DFT results

AlN (0001) face with adsorbed fluorine (F/top-layer Al atomic ratio = 0.75), surface Al atom (bonded to 3 N, and to C of the adsorbate; 1.7 Å below the adsorbate-free surface's top heavy atom) beside reacted AlMe2Cl (split into C2H6Al (on Al and F) and Cl (on Al)), coverage 1.00 per nm²; r²SCAN ΔSCF on r²SCAN+rVV10 geometries (remark: its lab check passed, but had no case like this; the slab has an unscreened polarization field; the slab's own field lowers the top's lines by roughly 0.55 eV against the substrate's; other products may be lower); XPS chemical shift of Al 2p3/2 from the substrate component: 0.04 eV; Al 2p3/2 BE shift from the substrate line (initial-state part only): -0.03 eV